r2SCAN predicts that ordered SrZr0.5Hf0.5O3 (space group P4/mmm) has a calculated minimum vertical band gap of 4.338 eV.

Experiment gives TlI (Cmcm) a band gap of 2.8 eV. LDA (VWN) gives CsCl-type TlI (space group Pm-3m) a calculated minimum vertical band gap of 1.815 eV.